Relaxed structures from a DFT study of Si on Ga's site at the perfect screw dislocation in GaP (F-43m)

They can include metastable forms and reference structures, such as a clean host or a free molecule. Learned potentials proposed many of the starting structures, and made any amorphous part.

The defect in the dipole's cell (Ga287P288Si, net moment 1 μB), relaxed in r2SCAN:
576
Lattice="20.4179 -18.8984 1.9269 19.8643 18.8984 -1.9277 0 0 15.4207" pbc="T T T"
Ga 28.946 9.832 -0.936
Ga 13.305 6.628 -0.65
P 13.309 8.987 -0.722
P 26.706 9.09 -0.727
Ga 15.534 9.787 -0.575
Ga 24.45 13.034 -0.572
P 17.795 5.888 -0.485
P 24.483 5.941 -0.541
Ga 20.016 6.697 -0.468
P 20.008 9.057 -0.509
Ga 22.232 9.864 -0.546
P 15.533 12.147 -0.541
P 22.224 12.226 -0.487
Ga 17.753 12.957 -0.454
Ga 17.824 3.53 -0.345
P 17.732 15.316 -0.312
Ga 19.943 16.137 -0.283
Ga 39.148 0.385 0.023
P 19.868 18.492 -0.027
Ga 5.563 0.459 0.099
Si 28.857 0.541 0.33
P 24.724 -3.492 0.372
Ga 13.577 -2.844 0.367
P 5.474 2.806 0.371
Ga 34.599 3.478 0.425
Ga 26.963 -2.703 0.471
P 32.382 2.649 0.61
Ga 7.699 3.555 0.608
Ga 11.35 -6.056 0.743
P 11.395 -3.737 0.662
P 7.701 5.927 0.709
P 29.228 -6.67 0.803
Ga 30.08 6.679 0.872
P 9.94 9.038 0.944
P 30.083 9.043 0.945
Ga 9.933 6.671 1.025
P 9.089 -6.705 1.074
Ga 31.451 -5.904 1.15
P 31.432 -3.517 1.23
P 27.824 6.003 1.171
Ga 12.181 9.78 1.163
Ga 25.589 9.883 1.238
P 12.237 2.678 1.292
Ga 27.808 3.68 1.285
P 14.439 5.855 1.321
P 25.59 12.25 1.309
Ga 16.664 6.656 1.421
Ga 23.362 6.728 1.394
P 16.658 9.016 1.37
P 23.359 9.089 1.366
Ga 18.881 9.824 1.42
Ga 14.41 12.927 1.375
P 4.555 -3.5 1.521
Ga 33.673 -2.813 1.529
Ga 6.767 -2.664 1.453
P 10.303 -0.554 1.502
P 25.614 2.802 1.531
Ga 14.453 3.493 1.466
P 21.14 5.919 1.467
P 18.872 12.183 1.468
Ga 21.092 12.994 1.465
P 18.947 2.741 1.618
Ga 21.16 3.559 1.602
P 21.061 15.352 1.617
Ga 12.441 0.353 1.843
Ga 25.594 0.436 1.828
P 33.572 -0.462 1.881
P 16.823 -0.435 1.944
P 23.417 -0.379 1.898
Ga 2.196 0.421 1.928
Ga 19.028 0.388 1.89
Ga 35.799 0.358 1.948
P 6.686 -0.325 2.006
P 19.223 -16.157 2.205
Ga 21.438 -15.338 2.219
P 21.34 -3.545 2.197
Ga 16.887 -2.792 2.186
Ga 23.554 -2.727 2.235
P 19.15 -6.715 2.348
P 14.674 -3.607 2.313
P 35.739 2.707 2.303
Ga 4.36 3.585 2.31
P 21.416 -12.977 2.352
Ga 16.94 -12.247 2.398
Ga 23.638 -12.172 2.423
P 16.934 -9.884 2.447
Ga 19.159 -9.077 2.397
Ga 14.684 -5.966 2.443
Ga 21.372 -5.905 2.35
P 14.713 -13.054 2.497
P 23.638 -9.807 2.45
P 25.869 -6.636 2.506
P 28.139 -3.483 2.524
Ga 10.197 -2.802 2.499
Ga 25.864 -9 2.578
P 8.825 2.884 2.622
Ga 31.234 3.517 2.645
Ga 12.458 -9.113 2.654
P 12.461 -6.756 2.668
Ga 28.111 -5.864 2.677
P 31.223 5.88 2.737
Ga 8.744 0.563 2.896
Ga 28.829 0.623 2.922
Ga 28.951 9.854 2.922
P 11.079 5.869 3.019
P 32.605 -6.763 3.073
Ga 7.964 -5.864 3.061
Ga 11.078 3.497 3.118
Ga 26.703 6.748 3.147
P 13.303 9.009 3.138
P 26.71 9.105 3.141
P 7.988 -3.486 3.221
Ga 30.359 -2.807 3.219
P 28.971 2.928 3.157
Ga 13.309 6.645 3.209
P 24.48 5.953 3.317
P 20.005 9.05 3.347
Ga 15.532 9.794 3.282
Ga 22.23 9.859 3.31
P 15.528 12.154 3.316
Ga 24.449 13.026 3.277
P 34.821 -3.613 3.433
Ga 24.487 3.595 3.445
P 17.788 5.877 3.371
Ga 20.011 6.689 3.387
P 22.224 12.219 3.367
Ga 17.749 12.961 3.404
Ga 3.409 -2.724 3.506
P 15.588 2.702 3.453
P 22.279 2.779 3.549
Ga 17.81 3.516 3.512
P 17.724 15.321 3.548
Ga 37.032 -2.795 3.559
Ga 19.936 16.141 3.578
P 26.802 -0.327 3.748
P 3.266 -0.378 3.836
P 20.146 -0.407 3.837
P 36.978 -0.438 3.814
Ga 15.63 0.356 3.815
Ga 22.335 0.424 3.805
P 19.855 18.495 3.847
P 13.384 -0.459 3.917
Ga 5.446 0.426 3.919
Ga 32.599 0.359 3.917
Ga 39.178 0.386 3.857
P 22.564 -16.123 4.124
P 18.009 -3.581 4.126
Ga 20.22 -2.761 4.097
Ga 18.095 -15.379 4.166
P 24.696 -3.498 4.222
Ga 13.526 -2.81 4.221
P 30.451 -0.551 4.205
P 5.486 2.797 4.228
P 18.068 -13.017 4.304
Ga 20.292 -12.206 4.288
P 20.284 -9.844 4.327
P 22.502 -6.673 4.303
Ga 18.032 -5.94 4.269
Ga 26.913 -2.674 4.296
Ga 34.602 3.496 4.29
P 24.759 -12.954 4.356
Ga 15.817 -9.108 4.391
Ga 22.51 -9.036 4.362
P 15.813 -6.748 4.356
Ga 24.728 -5.864 4.39
Ga 13.596 -12.263 4.468
Ga 26.984 -12.167 4.526
P 13.593 -9.907 4.535
P 26.985 -9.809 4.529
P 11.28 -3.51 4.498
P 32.384 2.683 4.468
Ga 7.689 3.671 4.504
Ga 11.301 -5.905 4.592
P 7.683 6.002 4.578
Ga 29.223 -9.063 4.748
P 29.232 -6.702 4.664
Ga 30.073 6.681 4.726
P 9.942 9.044 4.803
P 30.08 9.045 4.797
P 9.082 -6.676 4.935
Ga 9.937 6.682 4.88
Ga 31.494 -6.054 4.993
P 27.833 5.953 5.038
Ga 12.182 9.781 5.045
P 31.539 -3.732 5.062
Ga 25.578 9.892 5.096
P 12.225 2.631 5.179
Ga 27.823 3.594 5.152
P 14.432 5.84 5.178
P 16.656 9.013 5.224
P 23.354 9.087 5.224
P 25.576 12.248 5.17
Ga 14.409 12.924 5.242
Ga 6.786 -2.699 5.282
Ga 14.446 3.47 5.333
P 21.136 5.92 5.323
Ga 16.659 6.649 5.277
Ga 23.356 6.727 5.253
Ga 18.881 9.822 5.275
P 18.875 12.184 5.322
Ga 21.097 12.997 5.319
P 4.562 -3.514 5.37
Ga 33.723 -2.847 5.376
P 25.607 2.812 5.376
Ga 8.715 0.522 5.515
P 18.944 2.741 5.471
Ga 21.156 3.561 5.457
P 21.07 15.358 5.469
Ga 25.667 0.463 5.644
P 33.777 -0.493 5.719
P 16.819 -0.442 5.741
Ga 19.014 0.385 5.716
P 6.577 -0.373 5.795
P 23.462 -0.367 5.751
Ga 2.196 0.42 5.817
Ga 35.931 0.359 5.797
Ga 12.354 0.318 5.914
Ga 16.878 -2.795 6.027
P 19.229 -16.159 6.058
Ga 21.442 -15.343 6.071
P 14.667 -3.613 6.137
P 21.343 -3.541 6.059
Ga 23.556 -2.716 6.095
P 21.418 -12.983 6.206
P 19.151 -6.711 6.208
Ga 21.374 -5.902 6.209
P 35.757 2.701 6.151
Ga 4.358 3.584 6.152
Ga 16.944 -12.24 6.256
Ga 23.64 -12.176 6.279
P 16.936 -9.878 6.308
P 23.632 -9.816 6.304
Ga 19.161 -9.073 6.256
Ga 14.682 -5.971 6.284
P 28.086 -3.52 6.337
P 14.719 -13.04 6.362
Ga 25.861 -9.026 6.428
P 25.853 -6.663 6.354
P 8.82 2.762 6.412
Ga 12.455 -9.112 6.478
P 12.454 -6.752 6.465
Ga 28.086 -5.885 6.521
P 30.41 -0.561 6.51
Ga 31.181 3.506 6.514
Ga 10.198 -2.895 6.568
P 31.206 5.874 6.591
Ga 28.945 9.84 6.779
Ga 7.945 -5.875 6.93
Ga 30.335 -2.893 6.857
P 10.291 -0.57 6.909
Ga 11.039 3.5 6.949
P 11.065 5.866 6.871
P 32.603 -6.764 6.975
P 28.95 2.795 7.032
Ga 26.696 6.757 6.981
P 13.307 8.989 6.997
P 26.703 9.106 6.988
P 7.949 -3.512 7.108
Ga 13.304 6.629 7.065
Ga 15.533 9.788 7.139
Ga 24.452 13.032 7.142
P 17.797 5.887 7.229
P 24.48 5.947 7.171
Ga 20.018 6.696 7.246
P 20.009 9.056 7.204
Ga 22.233 9.865 7.168
P 15.53 12.148 7.174
P 22.225 12.226 7.226
P 34.817 -3.618 7.313
P 15.615 2.708 7.316
Ga 24.492 3.588 7.309
Ga 17.75 12.957 7.259
Ga 37.025 -2.798 7.426
Ga 3.421 -2.718 7.358
P 22.277 2.777 7.402
Ga 17.825 3.529 7.37
P 17.728 15.316 7.405
Ga 19.939 16.136 7.431
P 26.685 -0.384 7.628
Ga 32.482 0.311 7.552
Ga 22.319 0.421 7.641
P 3.347 -0.368 7.702
P 20.115 -0.404 7.686
P 36.967 -0.445 7.716
Ga 15.794 0.365 7.668
Ga 39.159 0.384 7.738
P 19.863 18.49 7.693
P 13.643 -0.486 7.756
Ga 5.563 0.458 7.812
Ga 20.207 -2.759 7.95
Ga 28.81 0.549 7.85
P 22.559 -16.122 7.985
Ga 18.103 -15.373 8.021
P 17.993 -3.576 7.98
Ga 20.295 -12.207 8.142
Ga 18.022 -5.937 8.125
P 24.694 -3.519 8.075
Ga 13.579 -2.842 8.079
P 5.475 2.806 8.083
Ga 34.582 3.464 8.128
P 18.074 -13.015 8.159
P 24.76 -12.953 8.216
P 20.285 -9.847 8.181
Ga 15.806 -9.104 8.248
Ga 22.509 -9.042 8.218
P 15.799 -6.741 8.213
P 22.498 -6.681 8.159
Ga 24.723 -5.878 8.243
Ga 26.917 -2.71 8.161
Ga 13.579 -12.252 8.325
P 32.357 2.627 8.285
Ga 7.7 3.556 8.319
Ga 26.98 -12.149 8.411
P 13.573 -9.884 8.39
P 26.984 -9.795 8.397
P 11.396 -3.734 8.373
P 7.701 5.928 8.421
P 29.223 -6.685 8.513
Ga 11.351 -6.052 8.455
Ga 29.226 -9.051 8.605
Ga 30.08 6.685 8.584
Ga 9.932 6.675 8.737
P 9.938 9.041 8.658
P 30.084 9.048 8.657
P 9.09 -6.698 8.786
Ga 31.448 -5.924 8.84
P 31.438 -3.548 8.892
P 27.825 6.008 8.881
Ga 12.175 9.798 8.878
P 12.238 2.679 9.004
Ga 27.829 3.681 8.959
P 14.438 5.858 9.035
Ga 25.591 9.88 8.96
P 25.592 12.248 9.025
Ga 16.664 6.657 9.133
Ga 23.365 6.729 9.108
P 16.657 9.018 9.083
P 23.36 9.089 9.08
Ga 18.88 9.825 9.132
Ga 14.398 12.94 9.085
P 4.556 -3.502 9.234
Ga 33.669 -2.81 9.222
Ga 6.768 -2.664 9.165
P 10.303 -0.553 9.214
P 25.628 2.796 9.224
Ga 14.453 3.495 9.179
P 21.143 5.918 9.181
P 18.87 12.185 9.181
Ga 21.091 12.994 9.177
P 18.951 2.741 9.333
Ga 21.165 3.557 9.318
P 21.059 15.352 9.33
P 33.534 -0.465 9.537
Ga 25.58 0.423 9.518
P 23.401 -0.382 9.61
Ga 35.77 0.35 9.637
Ga 2.192 0.419 9.644
Ga 12.442 0.354 9.555
Ga 19.034 0.387 9.612
P 16.828 -0.434 9.661
P 6.687 -0.325 9.718
P 19.224 -16.159 9.918
Ga 21.438 -15.339 9.931
P 21.335 -3.549 9.908
Ga 16.889 -2.792 9.9
Ga 23.549 -2.729 9.944
P 14.676 -3.605 10.026
P 35.721 2.698 10.009
Ga 4.36 3.586 10.022
P 21.414 -12.98 10.063
Ga 16.935 -12.254 10.108
Ga 23.637 -12.175 10.134
Ga 19.156 -9.08 10.108
P 19.147 -6.718 10.059
Ga 21.368 -5.908 10.062
P 14.707 -13.062 10.204
P 16.931 -9.889 10.157
P 23.634 -9.812 10.161
P 25.861 -6.647 10.212
Ga 14.685 -5.965 10.155
P 28.12 -3.5 10.198
Ga 10.198 -2.801 10.211
Ga 25.859 -9.006 10.288
P 8.825 2.886 10.333
Ga 31.216 3.489 10.346
Ga 12.459 -9.11 10.367
P 12.463 -6.754 10.38
Ga 28.098 -5.865 10.38
Ga 28.902 0.553 10.403
P 31.221 5.86 10.439
Ga 8.745 0.564 10.607
Ga 28.952 9.848 10.636
P 11.079 5.873 10.73
P 32.59 -6.74 10.791
Ga 7.965 -5.864 10.775
Ga 30.344 -2.785 10.833
P 28.969 2.857 10.82
Ga 11.077 3.5 10.829
P 13.298 9.021 10.85
P 7.989 -3.487 10.933
Ga 13.307 6.654 10.92
Ga 26.717 6.723 10.868
P 26.716 9.088 10.86
P 24.487 5.947 11.029
Ga 15.529 9.802 10.992
Ga 22.23 9.858 11.022
P 15.52 12.163 11.025
Ga 24.449 13.025 10.99
P 34.8 -3.6 11.146
Ga 24.508 3.588 11.14
P 17.789 5.877 11.082
Ga 20.012 6.689 11.098
P 20.006 9.05 11.057
P 22.224 12.219 11.078
Ga 17.743 12.966 11.114
Ga 3.407 -2.725 11.218
P 15.589 2.701 11.164
Ga 17.812 3.516 11.224
Ga 37.013 -2.792 11.269
P 22.295 2.775 11.262
P 17.713 15.326 11.258
Ga 19.927 16.142 11.288
P 26.85 -0.319 11.404
P 3.265 -0.379 11.549
P 36.938 -0.436 11.524
Ga 15.631 0.355 11.527
Ga 22.359 0.42 11.531
P 13.384 -0.46 11.629
P 20.163 -0.405 11.56
Ga 32.519 0.306 11.604
Ga 5.446 0.427 11.631
Ga 39.149 0.383 11.569
P 19.843 18.497 11.553
P 30.396 -0.608 11.689
P 22.563 -16.124 11.836
P 18.014 -3.582 11.84
Ga 20.226 -2.761 11.811
Ga 18.081 -15.385 11.875
P 24.706 -3.497 11.925
Ga 13.526 -2.811 11.933
P 5.487 2.798 11.939
P 18.062 -13.022 12.015
Ga 20.287 -12.209 11.999
P 20.282 -9.846 12.038
P 22.503 -6.673 12.013
Ga 18.033 -5.941 11.982
Ga 26.924 -2.654 11.973
Ga 34.579 3.477 12.002
P 24.76 -12.953 12.068
Ga 15.815 -9.112 12.102
Ga 22.508 -9.036 12.073
P 15.813 -6.751 12.067
Ga 24.73 -5.861 12.096
Ga 13.59 -12.273 12.176
Ga 26.984 -12.163 12.237
P 13.592 -9.915 12.244
P 26.986 -9.804 12.24
P 11.28 -3.512 12.209
P 32.362 2.647 12.169
Ga 7.689 3.674 12.215
Ga 11.301 -5.908 12.304
P 7.684 6.005 12.289
P 29.231 -6.687 12.371
Ga 30.078 6.656 12.432
Ga 29.222 -9.048 12.458
P 30.08 9.025 12.507
P 9.941 9.053 12.512
P 9.082 -6.68 12.648
Ga 9.937 6.689 12.59
Ga 31.482 -5.996 12.713
P 31.495 -3.668 12.77
Ga 27.854 3.501 12.846
P 27.854 5.888 12.759
Ga 12.177 9.801 12.756
Ga 25.58 9.886 12.807
P 12.225 2.631 12.888
P 14.432 5.84 12.885
P 16.655 9.015 12.931
P 23.356 9.083 12.934
P 25.576 12.244 12.881
Ga 6.786 -2.7 12.993
Ga 14.445 3.471 13.041
P 21.137 5.918 13.033
Ga 16.658 6.651 12.985
Ga 23.359 6.722 12.961
Ga 18.88 9.824 12.983
P 18.873 12.186 13.029
Ga 14.404 12.935 12.954
Ga 21.096 12.998 13.027
P 4.562 -3.515 13.081
Ga 33.688 -2.829 13.092
P 25.62 2.806 13.086
Ga 8.716 0.522 13.225
P 18.949 2.74 13.181
Ga 21.163 3.56 13.164
P 21.069 15.359 13.175
Ga 25.751 0.465 13.319
Ga 19.018 0.384 13.429
P 33.7 -0.479 13.456
P 6.578 -0.374 13.505
P 16.822 -0.443 13.453
P 23.527 -0.364 13.476
Ga 35.871 0.348 13.514
Ga 2.187 0.421 13.525
Ga 12.352 0.317 13.623
Ga 16.879 -2.797 13.738
P 19.219 -16.16 13.767
Ga 21.435 -15.344 13.781
P 14.668 -3.616 13.848
P 21.358 -3.536 13.772
Ga 23.578 -2.714 13.803
P 21.416 -12.982 13.916
P 19.155 -6.711 13.919
Ga 21.379 -5.898 13.92
P 35.746 2.698 13.862
Ga 4.357 3.586 13.861
Ga 16.936 -12.247 13.968
Ga 23.64 -12.173 13.989
P 16.934 -9.883 14.018
P 23.635 -9.811 14.015
Ga 19.16 -9.074 13.967
Ga 14.681 -5.976 13.995
P 28.097 -3.49 14.043
P 14.709 -13.055 14.071
Ga 25.864 -9.016 14.138
P 25.862 -6.65 14.063
P 8.82 2.762 14.122
Ga 12.453 -9.122 14.188
P 12.453 -6.76 14.175
Ga 28.094 -5.859 14.228
Ga 31.2 3.451 14.231
Ga 10.196 -2.896 14.278
P 31.193 5.834 14.305
P 30.406 -0.464 14.512
Ga 7.945 -5.877 14.64
Ga 30.326 -2.812 14.609
P 10.29 -0.571 14.619
P 11.066 5.867 14.579
P 32.593 -6.738 14.69
Ga 11.039 3.5 14.657
Ga 26.704 6.736 14.681
P 7.948 -3.514 14.818
P 28.947 2.694 14.836
P 34.804 -3.607 15.023
P 15.614 2.707 15.023
Ga 24.497 3.583 15.017
Ga 37.015 -2.794 15.138
Ga 3.42 -2.716 15.066
P 22.282 2.776 15.111
Ga 22.34 0.42 15.344
P 3.346 -0.367 15.406
P 20.13 -0.403 15.394
P 36.951 -0.441 15.423
P 26.802 -0.337 15.379
Ga 32.463 0.32 15.381
Ga 15.79 0.365 15.375
P 13.64 -0.488 15.464
P 22.557 -16.121 15.693
Ga 18.094 -15.376 15.73
P 17.996 -3.576 15.69
Ga 20.212 -2.758 15.658
Ga 18.022 -5.938 15.835
P 18.072 -13.016 15.869
P 24.761 -12.951 15.925
Ga 20.294 -12.205 15.851
P 20.289 -9.843 15.892
Ga 22.515 -9.033 15.928
P 15.797 -6.746 15.923
P 22.512 -6.669 15.87
Ga 13.57 -12.273 16.036
Ga 15.801 -9.111 15.958
Ga 24.74 -5.861 15.953
Ga 26.981 -12.145 16.12
P 13.567 -9.9 16.1
P 26.987 -9.788 16.107
Ga 29.229 -9.041 16.316
